First-principles data

## WC-type NbN (P-6m2)
HSE results
calculated band gap: 0.00 eV
expt.: NbN (δ, cubic, Fm-3m): band gap = 0 eV (a metal, no gap)

## gold, (111) film, around 12 angstroms thick, outermost gold swapped out for nickel
GGA-PBE results
net magnetic moment: 0.27 μB per atom

## YSc2InN4 (I-4m2)
GGA-PBEsol results
bulk modulus: 191 GPa

## cubic perovskite CaSnO3 (Pm-3m)
HSE06@PBE results
calculated widest gap near the Fermi level: 3.091 eV
calculated gap between filled and empty levels: 3.091 eV
expt.: CaSnO3 (perovskite, Pnma): optical gap = 4.44 eV

## tantalum phosphide(110) slab (I41md), 8.2-Å-thick slab
GGA-PBEsol results
work function: 4.08 eV

## WSSe (P-3m1), sheet, 3 ML
r²SCAN results
hole mass (harmonic mean over directions): 0.730 m_e

## TiGeSi2O8 (Immm), neutral Si vacancy, 36-atom cell
r²SCAN results
net spin moment of the cell: 3.999 μB

## Si5CGe4 (R3m)
GGA-PBEsol results
density of states within about 0.2 eV of the Fermi level: 0.099 states/eV per atom

## 3C-aluminum nitride(110) slab, 4.6-Å-thick slab
r2SCAN+rVV10 results
surface energy: 2.79 J/m²

## Sr3CaZn2W2O12 (P1)
PET-OMAD-S (machine-learned potential) results
shear modulus (Hill average): 57.32 GPa
Young's modulus (Hill average): 151.7 GPa
highest zone-centre vibration of the computed cell: 813.7 cm⁻¹
energy of mixing from Sr2ZnWO6 and Ca2ZnWO6 in the P21/c structure: 7.582 meV/atom

## PbCdTe2 (R-3m), Li dopant on a Pb site (Li_{Pb}), 1 out of 7
GGA-PBE results
lattice constant a: 4.455 Å
lattice constant c: 21.77 Å
mean distance from the doped site to its 6 nearest neighbours: 3.116 Å
change in volume per atom: -2.120 %

## SiH (P-3m1), sheet, 5 ML
r2SCAN+D3(BJ) results
remark: doubtful
mean spacing of the layers: 4.931 Å

## SrAl4 (I4/mmm)
r2SCAN+D3(BJ) results
density of states within about 0.4 eV of the Fermi level: 0.253 states/eV per atom

## ScSbSe2Te (R3m), sheet, 1-layer slab
PBE+D3(BJ) results
cleavage energy: 0.49 J/m²

## thallium bismuth telluride (R-3m)
SevenNet-0 (machine-learned potential) results
volume: 36.4 Å³ per atom

## Co3Ge2(11-20) slab (P-6m2), 3.9-Å-thick slab
GGA-PBEsol results
work function: 4.84 eV

## Ti2CTe2 (I4/mmm), Sb substituting for Te, 1 in 10
r2SCAN+rVV10 results
substitution energy: 0.95 eV

## Co4Cu(001) slab (Immm), 18.2-Å-thick slab
GGA-PBE results
density of states within about 0.2 eV of the Fermi level: 0.992 states/eV per atom
spin polarisation near the Fermi level: -69.91 %
largest spin moment on one atom: 1.812 μB

## Zn8S5Se3 (P3m1), P dopant on a S site (P_{S}) (site 1 of 5), x_P = 6.67%
GGA-PBEsol results
lattice constant a: 3.851 Å
lattice constant c: 25.34 Å
mean distance from the doped site to its 4 nearest neighbours: 2.296 Å
change in volume per atom: 0.051 %

## RuNi(11-20) slab (R-3m), 6.5-Å-thick slab
r²SCAN results
density of states within about 0.2 eV of the Fermi level: 1.638 states/eV per atom

## Na3LiNb4O12 (C2)
GGA-PBEsol results
highest zone-centre vibration of the computed cell: 786.2 cm⁻¹

## GeSiN2O (P21), (100) surface, 9.6 Å film
GGA-PBEsol results
surface energy: 1.74 J/m²

## K2SnBr6 (P21/c), Se substituting for Br (site 3 of 3), 4.17% Se
HSE06@PBE results
calculated widest gap near the Fermi level: 1.720 eV
calculated gap between filled and empty levels: 1.720 eV
net spin moment of the cell: 1 μB
largest spin moment on one atom: 0.329 μB

## MoVS2Se2 (P-6m2), neutral interstitial H atom (H_{i}), periodic cell with 24 atoms
PBE+D3(BJ) results
density of states within about 0.4 eV of the Fermi level: 0.337 states/eV per atom
net spin moment of the cell: 0.007 μB
largest spin moment on one atom: 0.002 μB

## LiCoAs (P4/nmm), neutral vacancy on the Co sublattice (V_{Co}), 24-atom supercell, referenced to the pure elements
GGA-PBEsol results
formation energy: 1.02 eV

## scandium aluminate(11-20) slab (R3c), 5.1-Å-thick slab
GGA-PBEsol results
calculated smallest direct gap: 3.584 eV

## TiGeO4 (I41/a)
GGA-PBEsol results
lattice constant a: 4.699 Å
lattice constant c: 10.22 Å
density: 5.431 g/cm³
mean distance to the nearest neighbour: 1.817 Å
shortest distance between two atoms: 1.785 Å

## ilmenite-type zinc metastannate (R-3)
GGA-PBE results
formation energy: -1.51 eV per atom

## BiSbSeTe2 (R3m)
PBE+D3(BJ) results
shear modulus (Hill average): 25.11 GPa
Young's modulus (Hill average): 62.46 GPa
elastic constant C11: 82.12 GPa
elastic constant C12: 21.48 GPa
elastic constant C13: 28.26 GPa

## MoSeTe (R3m), sheet, 4 ML
PBE+D3(BJ) results
remark: doubtful
work function: 3.41 eV

## Na8SeS3 (Pm-3m)
r²SCAN results
remark: doubtful
hole mass (harmonic mean over directions): 1.027 m_e

## InGa3Al2N6 (Cm), C dopant on a N site (C_{N}) (site 1 of 6), 1 out of 12
GGA-PBE results
remark: doubtful: the moment doesn't fit the electron count, so bands are partly filled on this k-mesh
calculated widest gap near the Fermi level: 1.362 eV
calculated gap between filled and empty levels: 0.000 eV